Relaxed structures from a DFT study of these cases:
- C on O's site with added H near the interface of amorphous Al2O3 on amorphous InGa3Zn2O8
- C on O's site near the interface of amorphous Al2O3 on amorphous InGa3Zn2O8

They can include metastable forms and reference structures, such as a clean host or a free molecule. Learned potentials proposed many of the starting structures, and made any amorphous part.

A periodic cell (Al52CGa30In10O157Zn20), relaxed in r2SCAN:
270
Lattice="11 0 0 0 11 0 0 0 25.3497" pbc="T T T"
Ga 8.373 3.919 0.232
O 7.879 9.377 0.227
O 0.285 9.905 0.294
In 2.516 3.906 0.448
Zn 7.604 0.338 0.726
Zn 3.594 0.685 0.698
O 5.613 7.195 0.724
Ga 9.593 9.087 0.942
Ga 5.544 5.23 0.962
Ga 3.443 7.351 1.001
O 3.688 5.478 1.148
O 5.785 3.188 1.213
O 8.953 5.479 1.153
In 10.992 6.19 1.248
O 1.522 7.73 1.191
O 9.002 2.834 1.6
O 2.985 2.298 1.695
Zn 10.946 2.863 1.721
O 3.294 10.107 1.737
O 0.362 0.979 1.788
Zn 1.444 9.713 1.924
O 9.007 10.561 2.14
O 6.281 0.354 2.16
O 0.796 4.472 2.334
O 9.889 7.794 2.339
Ga 6.057 2.093 2.631
O 6.026 5.508 2.79
Zn 8.317 6.412 2.777
O 3.945 7.831 2.771
O 7.271 8.015 3.069
Ga 10.301 0.371 3.209
Zn 8.715 3.685 3.272
Ga 5.639 7.291 3.299
Ga 2.835 2.019 3.483
Ga 3.862 9.869 3.462
In 7.298 10.029 3.461
O 0.401 9.828 3.636
O 7.341 2.435 3.904
O 4.671 2.526 3.885
Zn 4.816 4.561 3.916
O 1.001 6.738 3.88
Ga 10.742 8.065 3.973
O 2.86 0.345 4.136
Ga 1.303 4.83 4.083
O 10.052 1.865 4.33
O 8.738 5.246 4.31
Zn 2.85 7.152 4.349
O 5.442 9.816 4.394
O 1.777 2.967 4.606
O 3.145 5.223 4.653
O 8.7 10.679 4.906
O 5.213 7.253 5.133
O 3.017 8.928 5.058
Ga 8.334 1.532 5.219
Zn 1.648 10.329 5.182
Ga 5.466 2.431 5.613
O 5.948 4.229 5.615
O 10.04 7.965 5.641
O 0.555 4.739 5.83
Zn 10.724 2.959 5.932
Ga 4.717 8.902 5.99
O 6.672 1.143 6.08
In 7.849 4.997 6.226
Zn 4.879 5.877 6.357
O 8.783 2.87 6.529
In 2.462 3.888 6.554
In 9.075 9.5 6.65
Zn 10.801 6.343 6.657
O 0.615 10.286 6.747
O 4.03 2.423 6.772
O 4.606 10.504 7.038
O 7.022 9.114 7.125
Ga 6.42 10.854 7.426
O 9.232 5.734 7.52
O 0.994 2.582 7.559
O 6.369 5.994 7.629
O 1.321 7.11 7.591
O 3.733 5.104 7.667
O 4.246 8.079 7.749
Zn 1.376 0.688 7.828
Ga 0.882 8.814 7.906
O 8.607 0.176 8.003
Ga 4.392 1.937 8.509
In 8.097 2.259 8.515
O 10.068 8.924 8.52
O 6.115 1.259 8.689
Zn 2.923 6.651 8.676
In 6.167 7.815 8.749
Ga 3.895 9.812 8.669
Ga 5.471 4.836 8.929
O 3.095 0.753 8.969
O 2.12 9.427 9.078
O 7.161 4.018 9.161
Zn 8.864 5.114 9.29
Ga 0.582 2.911 9.402
O 0.213 0.573 9.497
O 9.751 3.234 9.57
O 1.698 4.601 9.595
O 4.438 3.359 9.682
O 5.525 9.724 9.662
Ga 9.56 10.816 9.655
O 4.812 6.334 9.877
Ga 9.454 7.911 9.946
O 7.755 7.27 9.967
Zn 1.87 0.002 10.385
O 10.108 6.294 10.415
Zn 6.376 0.337 10.47
O 8.277 1.017 10.476
Ga 2.951 3.627 10.752
O 2.379 7.177 10.882
O 9.682 9.454 11.024
C 1.347 2.532 11.234
In 0.887 5.7 11.199
O 3.132 10.014 11.458
In 9.235 2.583 11.624
Zn 7.735 6.263 11.697
Ga 4.216 6.582 11.654
O 0.327 3.532 11.883
O 5.391 1.06 11.979
O 8.335 4.464 12.116
O 3.469 4.873 12.053
Ga 2.213 8.599 12.16
O 5.964 6.896 12.321
Zn 4.574 10.396 12.601
Ga 1.081 1.242 12.736
O 10.202 1.118 12.834
Ga 9.786 9.073 12.847
O 8.399 7.835 12.985
O 0.535 8.231 12.972
O 3.595 7.745 13.11
Ga 6.152 1.97 13.331
O 0.624 5.583 13.283
Ga 6.639 8.137 13.505
O 1.65 10.694 13.477
O 7.985 2.138 13.599
O 6.009 3.769 13.603
Zn 4.148 4.241 13.688
O 6.177 9.963 13.7
Al 7.892 4.08 13.789
Al 0.272 3.966 13.856
O 1.324 2.554 14.006
Al 0.672 6.996 14.277
O 9.657 10.012 14.423
O 9.598 3.935 14.526
Ga 9.409 0.959 14.559
O 7.534 5.591 14.761
Al 3.746 7.532 14.92
O 5.467 1.387 15.029
O 4.215 5.723 15.037
O 5.806 7.595 15.115
Al 1.965 10.429 15.146
O 3.384 9.343 15.17
O 2.086 6.794 15.251
O 10.32 7.258 15.331
Al 6.368 10.858 15.261
O 3.315 3.423 15.433
Al 5.908 5.761 15.6
O 0.88 4.249 15.73
O 7.98 0.359 15.829
Al 1.516 2.454 15.779
Al 2.56 5.106 15.819
Al 8.759 6.493 15.753
O 10.534 1.854 15.917
Al 9.962 8.985 15.908
O 2.335 0.907 16.023
Al 4.793 2.696 16.128
O 8.294 8.231 16.108
O 0.66 9.633 16.083
Al 9.832 3.521 16.346
O 5.856 4.106 16.453
O 5.752 9.802 16.505
Al 6.627 8.22 16.739
Al 4.087 9.378 16.808
O 8.141 2.833 16.93
O 9.04 5.141 16.894
O 4.071 7.642 16.993
O 6.762 6.359 17.153
Al 8.012 1.163 17.432
Al 7.373 4.383 17.355
O 4.386 1.933 17.631
O 2.628 5.272 17.571
O 1.628 2.566 17.727
O 2.923 10.191 17.714
Al 1.169 9.608 17.813
Al 2.751 1.02 17.911
Al 2.916 6.941 18.135
O 10.407 3.466 18.163
O 1.473 7.933 18.232
O 10.278 9.105 18.183
O 6.599 0.593 18.321
O 9.419 0.795 18.448
Al 1.285 4.314 18.368
Al 10.985 1.792 18.496
O 6.908 8.524 18.468
O 0.959 0.225 18.58
O 0.213 5.714 18.597
Al 9.552 5.038 18.947
Al 7.329 6.817 18.923
Al 10.828 7.427 18.966
O 7.597 4.757 19.071
O 9.075 6.841 19.054
Al 5.214 1.554 19.2
Al 6.451 10.051 19.405
Al 9.535 10.256 19.365
O 4.783 9.349 19.627
O 3.473 0.956 19.664
O 3.546 6.772 19.755
O 6.045 2.899 20.127
O 1.985 4.23 20.073
O 6.041 6.425 20.078
O 0.546 1.923 20.221
O 8.039 10.084 20.232
Al 1.06 0.176 20.479
Al 6.223 4.687 20.531
O 5.78 0.453 20.616
Al 4.982 7.824 20.618
O 2.17 9.755 20.59
O 9.868 4.696 20.676
O 0.256 7.5 20.687
Al 3.856 10.48 20.669
Al 3.027 5.491 20.829
O 10.511 10.363 20.795
Al 1.387 3.022 21.255
O 4.455 4.597 21.393
Al 6.648 1.799 21.488
Al 0.12 5.827 21.547
Al 1.8 8.161 21.539
O 6.33 8.593 21.571
O 1.88 6.251 21.924
O 3.67 8.193 21.87
Al 7.689 9.57 21.899
O 8.331 2.344 21.968
O 7.267 4.88 22.031
Al 8.95 4.205 22.147
O 1.092 0.439 22.273
O 2.772 2.452 22.262
O 0.497 3.981 22.402
O 3.992 10.925 22.482
Al 10.707 10.2 22.607
Al 4.213 3.397 22.677
O 9.18 9.063 22.725
O 7.179 0.112 22.839
O 5.703 2.458 22.846
O 9.853 6.036 22.773
O 0.904 8.851 23.042
Al 2.568 0.828 23.058
Al 6.652 5.772 23.448
O 5.078 6.392 23.416
Al 8.527 1.373 23.469
Al 4.291 7.915 23.475
Al 5.452 10.813 23.533
Al 9.324 7.48 23.56
O 10.025 0.484 23.888
O 9.322 3.755 23.94
O 7.651 7.121 24.043
Al 0.09 3.96 24.083
O 5.471 9.145 24.131
O 4.104 3.498 24.436
O 2.966 8.031 24.633
O 2.152 0.553 24.711
Al 5.756 2.597 24.782
O 6.699 4.585 24.831
Al 1.137 8.407 24.792
O 5.149 0.876 24.899
O 7.577 1.916 24.872
O 0.97 5.167 25.001
O 10.349 7.711 24.994
O 0.562 2.596 25.102
Al 6.659 8.208 25.078
Al 0.448 0.756 25.262

A periodic cell (Al52CGa30In10O157Zn20), relaxed in r2SCAN:
270
Lattice="11 0 0 0 11 0 0 0 25.3497" pbc="T T T"
Ga 8.372 3.919 0.24
O 7.873 9.383 0.226
O 0.283 9.91 0.292
In 2.518 3.907 0.443
Zn 7.589 0.348 0.728
Zn 3.599 0.678 0.698
O 5.615 7.192 0.727
Ga 9.588 9.093 0.937
Ga 5.54 5.231 0.976
Ga 3.434 7.351 1.012
O 3.683 5.478 1.149
O 5.782 3.192 1.221
O 8.943 5.481 1.157
In 10.98 6.195 1.245
O 1.513 7.731 1.193
O 8.996 2.834 1.613
O 2.984 2.296 1.689
Zn 10.94 2.876 1.71
O 3.288 10.096 1.731
O 0.353 0.99 1.785
Zn 1.435 9.713 1.924
O 8.989 10.566 2.141
O 6.262 0.366 2.156
O 0.785 4.482 2.333
O 9.866 7.796 2.327
Ga 6.025 2.099 2.647
O 5.995 5.503 2.813
Zn 8.298 6.394 2.788
O 3.925 7.82 2.786
O 7.254 8 3.091
Ga 10.281 0.388 3.196
Zn 8.709 3.648 3.305
Ga 5.617 7.285 3.328
In 7.27 10.023 3.44
Ga 2.806 2.027 3.476
Ga 3.841 9.862 3.464
O 0.369 9.832 3.618
O 7.297 2.433 3.933
O 4.636 2.531 3.899
Zn 4.772 4.57 3.942
O 0.958 6.742 3.901
Ga 10.703 8.076 3.965
O 2.836 0.348 4.115
Ga 1.27 4.826 4.09
O 9.991 1.857 4.334
O 8.698 5.225 4.327
Zn 2.806 7.164 4.375
O 5.422 9.815 4.389
O 1.746 2.969 4.597
O 3.101 5.233 4.688
O 8.618 10.679 4.924
O 2.998 8.941 5.063
O 5.185 7.251 5.156
Zn 1.622 10.342 5.158
Ga 8.264 1.518 5.251
Ga 5.398 2.429 5.642
O 9.953 7.963 5.614
O 5.874 4.232 5.65
O 0.486 4.709 5.82
Zn 10.677 2.921 5.931
Ga 4.722 8.914 6.004
O 6.609 1.166 6.158
In 7.775 4.977 6.23
Zn 4.795 5.902 6.395
O 8.735 2.847 6.56
In 2.392 3.909 6.589
Zn 10.696 6.313 6.591
In 8.931 9.463 6.629
O 0.494 10.309 6.657
O 3.957 2.445 6.796
O 4.52 10.525 7.028
O 6.872 9.099 7.07
O 0.94 2.542 7.535
O 9.149 5.743 7.524
O 1.241 7.095 7.461
Ga 6.327 10.849 7.505
O 3.649 5.147 7.717
O 6.303 5.996 7.657
Ga 0.765 8.789 7.746
Zn 1.34 0.642 7.768
O 4.17 8.072 7.769
O 8.45 0.12 8.045
Ga 4.307 1.936 8.53
In 7.993 2.227 8.534
O 9.987 8.905 8.458
Ga 3.794 9.819 8.64
Zn 2.764 6.678 8.69
O 6.021 1.264 8.764
In 6.088 7.822 8.764
Ga 5.407 4.844 8.94
O 1.985 9.477 8.889
O 3.002 0.764 8.99
O 7.092 4.005 9.161
Zn 8.799 5.034 9.259
O 0.079 0.624 9.435
Ga 0.508 2.812 9.381
O 1.579 4.548 9.538
O 9.678 3.177 9.579
O 5.452 9.759 9.591
O 4.372 3.377 9.68
Ga 9.452 10.809 9.666
Ga 9.385 7.934 9.904
O 4.831 6.339 9.954
O 7.653 7.465 10.044
Zn 1.656 10.913 10.293
O 9.885 6.266 10.45
O 8.182 0.974 10.54
Zn 6.246 0.281 10.554
O 2.063 7.1 10.619
Ga 2.881 3.676 10.724
O 9.758 9.453 11.003
In 0.694 5.614 11.127
C 1.313 2.543 11.216
O 2.929 9.918 11.288
In 9.218 2.516 11.653
Zn 7.919 6.283 11.715
Ga 4.494 6.444 11.76
O 0.265 3.525 11.884
Ga 2.212 8.376 11.918
O 5.258 1.013 12.079
O 8.359 4.415 12.129
O 3.528 4.843 12.052
O 6.15 6.831 12.447
Ga 1.12 1.327 12.743
Zn 3.878 10.856 12.662
Ga 9.854 9.108 12.848
O 10.275 1.043 12.862
O 3.607 7.638 12.948
O 8.543 7.809 13.016
O 0.645 8.346 13.007
O 0.565 5.64 13.242
Ga 6.185 1.872 13.382
Ga 6.781 8.212 13.53
O 2.106 10.982 13.514
O 8.028 2.081 13.601
O 6.036 3.688 13.61
Zn 4.167 4.155 13.692
O 6.496 10.01 13.746
Al 7.895 4.056 13.795
Al 0.27 4.03 13.887
O 1.336 2.63 14.01
Al 0.72 7.047 14.252
O 9.743 10.008 14.457
Ga 9.461 0.931 14.6
O 9.605 3.927 14.552
O 7.57 5.573 14.77
Al 3.814 7.523 14.798
O 4.264 5.716 14.975
O 5.534 1.354 15.095
O 5.835 7.606 15.094
O 3.475 9.32 15.108
O 2.157 6.81 15.182
Al 2.096 10.46 15.183
Al 6.488 10.832 15.29
O 3.358 3.426 15.44
O 10.399 7.268 15.361
Al 5.941 5.778 15.583
O 0.929 4.306 15.717
Al 8.825 6.488 15.719
Al 1.553 2.5 15.785
Al 2.615 5.138 15.803
O 8.078 0.364 15.896
O 10.587 1.876 15.938
O 2.381 0.956 16.046
Al 10.022 8.985 15.959
O 0.754 9.652 16.04
Al 4.842 2.696 16.142
O 8.336 8.209 16.093
Al 9.832 3.52 16.368
O 5.881 4.122 16.445
O 5.815 9.793 16.522
Al 6.672 8.206 16.738
Al 4.155 9.345 16.773
O 9.071 5.158 16.9
O 8.155 2.855 16.951
O 4.123 7.628 17.004
O 6.777 6.358 17.158
Al 7.389 4.422 17.352
Al 8.048 1.19 17.473
O 2.665 5.295 17.558
O 2.984 10.2 17.642
O 4.42 1.964 17.653
O 1.663 2.598 17.731
Al 1.236 9.626 17.779
Al 2.796 1.039 17.909
Al 2.959 6.957 18.137
O 10.302 9.126 18.099
O 10.434 3.479 18.164
O 1.508 7.953 18.22
O 6.63 0.604 18.335
Al 1.323 4.337 18.36
O 9.464 0.816 18.467
Al 0.03 1.806 18.485
O 6.952 8.525 18.47
O 1.015 0.232 18.557
O 0.245 5.728 18.582
Al 9.582 5.054 18.939
Al 7.36 6.821 18.93
Al 10.864 7.436 18.945
O 7.623 4.78 19.073
O 9.111 6.862 19.051
Al 5.245 1.562 19.209
Al 9.564 10.255 19.341
Al 6.479 10.049 19.4
O 4.811 9.352 19.625
O 3.502 0.951 19.658
O 3.563 6.783 19.765
O 6.075 2.908 20.135
O 2.001 4.245 20.073
O 6.064 6.435 20.084
O 0.583 1.92 20.21
O 8.072 10.095 20.224
Al 1.096 0.174 20.464
Al 6.245 4.696 20.536
O 5.802 0.457 20.624
Al 5.006 7.831 20.624
O 2.207 9.758 20.579
O 9.891 4.709 20.668
O 0.289 7.51 20.668
Al 3.892 10.485 20.673
Al 3.046 5.5 20.836
O 10.554 10.34 20.763
Al 1.4 3.031 21.25
O 4.473 4.601 21.393
Al 6.669 1.807 21.498
Al 0.137 5.843 21.538
Al 1.826 8.168 21.535
O 6.355 8.609 21.568
O 1.894 6.257 21.929
O 3.692 8.2 21.876
Al 7.711 9.587 21.892
O 8.351 2.353 21.973
O 7.286 4.887 22.036
Al 8.973 4.219 22.146
O 1.109 0.435 22.26
O 2.783 2.457 22.257
O 0.499 3.978 22.4
O 4.008 10.934 22.484
Al 10.728 10.201 22.59
Al 4.225 3.399 22.676
O 9.199 9.072 22.715
O 7.196 0.12 22.843
O 9.867 6.049 22.76
O 5.716 2.465 22.85
O 0.921 8.854 23.036
Al 2.578 0.832 23.054
O 5.09 6.395 23.414
Al 8.542 1.381 23.473
Al 6.663 5.77 23.455
Al 4.296 7.913 23.486
Al 5.465 10.815 23.536
Al 9.33 7.487 23.552
O 10.042 0.49 23.876
O 9.328 3.774 23.947
O 7.66 7.124 24.043
Al 0.096 3.966 24.082
O 5.475 9.146 24.134
O 4.108 3.499 24.434
O 2.967 8.028 24.639
O 2.157 0.558 24.706
Al 5.762 2.606 24.786
O 6.697 4.584 24.837
Al 1.139 8.408 24.79
O 5.16 0.879 24.901
O 7.588 1.925 24.874
O 0.972 5.173 25.001
O 10.351 7.717 24.986
O 0.565 2.601 25.1
Al 6.661 8.205 25.08
Al 0.452 0.76 25.257

A periodic cell (Al52CGa30In10O157Zn20, charge +1, net moment 1 μB), relaxed in r2SCAN:
270
Lattice="11 0 0 0 11 0 0 0 25.3497" pbc="T T T"
O 7.845 9.379 0.217
Ga 8.319 3.937 0.265
O 0.268 9.926 0.292
In 2.499 3.931 0.432
Zn 7.505 0.31 0.644
Zn 3.578 0.725 0.707
O 5.584 7.215 0.692
Ga 5.527 5.26 0.941
Ga 9.57 9.117 0.931
Ga 3.43 7.374 0.992
O 8.931 5.516 1.108
O 5.789 3.226 1.196
O 3.671 5.498 1.15
In 10.976 6.221 1.248
O 1.51 7.755 1.191
O 9.003 2.875 1.612
O 2.976 2.34 1.699
Zn 10.95 2.896 1.737
O 3.279 10.151 1.749
O 0.358 1.011 1.783
Zn 1.435 9.732 1.914
O 8.986 10.583 2.116
O 6.268 0.389 2.16
O 0.776 4.516 2.346
O 9.875 7.823 2.337
Ga 6.063 2.131 2.61
Zn 8.298 6.457 2.74
O 6.028 5.556 2.767
O 3.942 7.872 2.756
O 7.257 8.06 3.06
Ga 10.278 0.395 3.177
Zn 8.717 3.743 3.273
Ga 5.629 7.335 3.289
Ga 2.833 2.069 3.485
Ga 3.862 9.936 3.463
In 7.294 10.072 3.45
O 0.391 9.868 3.626
O 7.322 2.5 3.908
O 4.673 2.588 3.861
Zn 4.799 4.613 3.866
O 1.001 6.786 3.883
Ga 10.735 8.104 3.965
Ga 1.303 4.888 4.084
O 2.869 0.405 4.157
O 10.063 1.915 4.279
O 8.765 5.319 4.279
Zn 2.85 7.201 4.317
O 5.436 9.877 4.412
O 1.773 3.018 4.609
O 3.154 5.269 4.653
O 8.709 10.741 4.88
O 2.987 8.976 5.048
O 5.188 7.323 5.125
Ga 8.371 1.599 5.189
Zn 1.62 10.388 5.159
Ga 5.531 2.526 5.551
O 5.982 4.325 5.576
O 10.093 8.048 5.66
O 0.588 4.806 5.846
Zn 10.782 2.992 5.859
Ga 4.655 8.951 5.978
O 6.713 1.226 6.071
In 7.891 5.081 6.198
Zn 4.907 5.913 6.318
O 8.822 2.962 6.47
In 2.496 3.939 6.545
In 9.179 9.626 6.647
O 4.106 2.506 6.74
Zn 10.851 6.421 6.654
O 0.654 10.351 6.77
O 4.616 10.544 7.037
O 7.145 9.221 7.217
Ga 6.418 10.902 7.335
O 1.018 2.606 7.495
O 9.26 5.837 7.494
O 6.392 6.108 7.59
O 3.761 5.171 7.67
O 1.351 7.167 7.669
O 4.264 8.167 7.771
O 8.831 0.329 7.946
Zn 1.486 0.725 7.85
Ga 0.944 8.886 7.936
In 8.119 2.313 8.438
Ga 4.506 1.995 8.452
Zn 3.035 6.781 8.64
O 10.137 9.04 8.556
O 6.195 1.245 8.664
Ga 3.925 9.886 8.712
In 6.235 7.887 8.755
Ga 5.491 4.913 8.864
O 3.212 0.831 8.955
O 7.158 4.073 9.034
O 2.114 9.616 9.111
Zn 8.821 5.222 9.242
Ga 0.437 2.964 9.276
O 0.28 0.901 9.53
O 9.666 3.346 9.549
O 4.549 3.394 9.648
O 1.727 4.372 9.6
Ga 9.689 10.901 9.606
O 5.524 9.721 9.741
O 4.868 6.39 9.86
O 7.848 7.246 9.947
Ga 9.54 7.948 9.941
Zn 6.456 0.332 10.445
O 8.337 1.015 10.446
O 10.218 6.316 10.363
Zn 2.038 0.292 10.487
Ga 3.074 3.519 10.719
O 2.435 7.196 10.825
O 9.764 9.513 11.001
In 1.004 5.685 11.1
O 0.538 2.982 11.331
C 1.724 2.235 11.448
O 3.142 10.051 11.505
In 9.247 2.527 11.619
Ga 4.251 6.581 11.63
Zn 7.793 6.245 11.699
O 5.443 1.035 11.947
O 3.439 4.86 11.994
O 8.412 4.427 12.145
Ga 2.226 8.622 12.157
O 5.997 6.833 12.325
Zn 4.675 10.329 12.529
Ga 9.804 9.054 12.795
Ga 1.052 1.104 12.942
O 10.188 1.081 12.869
O 8.409 7.822 12.93
O 0.527 8.113 12.86
O 3.614 7.732 13.08
O 0.535 5.395 13.152
Ga 6.146 1.923 13.339
Ga 6.656 8.081 13.518
O 7.981 2.115 13.623
O 5.994 3.73 13.552
Zn 4.15 4.248 13.649
O 1.561 10.514 13.582
O 6.197 9.916 13.7
Al 7.848 4.054 13.792
O 1.165 2.586 14.029
Al 0.644 6.868 14.137
Al 0.174 4.014 14.151
O 9.627 9.957 14.383
Ga 9.346 0.91 14.587
O 9.5 3.953 14.658
O 7.488 5.568 14.755
Al 3.732 7.511 14.904
O 5.439 1.345 15.023
O 4.211 5.697 15.016
O 2.059 6.716 15.122
O 5.813 7.567 15.128
O 10.295 7.141 15.206
O 3.391 9.285 15.214
Al 1.952 10.325 15.258
Al 6.322 10.803 15.275
O 3.282 3.386 15.403
Al 5.884 5.747 15.627
Al 8.758 6.388 15.749
O 7.938 0.302 15.845
Al 1.494 2.452 15.812
O 0.897 4.278 15.784
Al 2.585 5.091 15.817
Al 9.954 8.878 15.79
O 10.446 1.838 15.93
O 2.265 0.888 16.001
Al 4.749 2.648 16.13
O 8.328 8.134 16.134
O 0.588 9.544 16.134
O 5.798 4.074 16.446
Al 9.646 3.405 16.458
O 5.738 9.735 16.521
Al 6.652 8.179 16.768
O 8.95 5.074 16.948
Al 4.08 9.304 16.887
O 8.008 2.761 17.005
O 4.021 7.562 16.988
O 6.707 6.314 17.19
Al 7.27 4.343 17.419
Al 7.936 1.072 17.482
O 4.336 1.881 17.63
O 2.615 5.237 17.569
O 1.578 2.551 17.726
O 2.833 10.152 17.651
Al 2.69 0.977 17.922
Al 1.089 9.55 17.88
O 10.326 3.412 18.191
Al 2.882 6.895 18.155
O 1.444 7.874 18.265
O 10.285 9.06 18.336
O 6.532 0.507 18.356
Al 1.259 4.298 18.367
O 9.384 0.754 18.452
Al 10.936 1.757 18.529
O 6.904 8.479 18.5
O 0.925 0.21 18.589
O 0.163 5.675 18.577
Al 9.511 5.002 18.965
Al 7.291 6.775 18.972
Al 10.786 7.384 19.017
O 7.541 4.705 19.122
O 9.034 6.786 19.094
Al 5.168 1.488 19.217
Al 9.508 10.244 19.417
O 4.677 9.293 19.531
Al 6.397 9.949 19.51
O 3.394 0.912 19.66
O 3.511 6.729 19.768
O 1.95 4.222 20.077
O 5.99 6.374 20.103
O 0.516 1.912 20.235
O 6.014 2.808 20.168
O 8.013 10.149 20.265
Al 1.04 0.166 20.498
Al 6.176 4.615 20.547
O 5.658 0.368 20.624
Al 4.918 7.787 20.57
O 2.116 9.724 20.587
O 9.859 4.683 20.692
O 0.215 7.44 20.737
Al 3.823 10.435 20.669
O 10.483 10.38 20.839
Al 3.001 5.464 20.856
Al 1.373 3.004 21.258
O 4.427 4.559 21.395
O 6.307 8.664 21.382
Al 6.635 1.663 21.554
Al 0.115 5.783 21.598
Al 1.758 8.149 21.554
O 3.647 8.207 21.847
Al 7.647 9.613 21.919
O 8.314 2.356 21.95
O 7.236 4.871 22.032
O 1.875 6.24 21.962
Al 8.897 4.193 22.106
O 1.066 0.444 22.291
O 2.753 2.439 22.265
O 0.505 3.98 22.41
O 3.933 10.9 22.5
Al 10.667 10.229 22.636
Al 4.197 3.367 22.678
O 7.057 0.126 22.778
O 9.833 5.963 22.848
O 9.139 9.079 22.751
O 5.681 2.437 22.864
O 0.865 8.858 23.049
Al 2.539 0.824 23.069
Al 6.62 5.784 23.424
O 5.047 6.403 23.378
Al 4.252 7.92 23.457
Al 5.406 10.82 23.522
Al 8.722 1.722 23.57
Al 9.31 7.475 23.556
O 10.037 0.564 23.93
O 9.31 3.59 23.92
O 7.62 7.14 23.995
Al 0.08 3.989 24.083
O 5.464 9.134 24.07
O 4.089 3.499 24.437
O 2.944 8.053 24.627
O 2.143 0.578 24.728
Al 5.736 2.591 24.772
O 6.694 4.621 24.816
Al 1.114 8.427 24.793
O 5.152 0.86 24.925
O 7.552 1.955 24.889
O 0.942 5.204 24.998
O 10.323 7.73 24.996
Al 6.636 8.215 25.044
O 0.575 2.641 25.116
Al 0.445 0.787 25.275
